First-principles data

Calculations on Mg3V5B12 (space group P-6m2) with r2SCAN, from the Fermi surface yield a mean intraband plasma frequency of 4.46 eV.